formula, symmetry, theory, "least vertical distance from the electrons' band to the next, near its edge, in HSE06, up to 5 eV [eV]"
SrC2, "P3_121, trigonal", HSE06, 1.05
pyrochlore Y2Zr2O7, -, HSE06, 1.93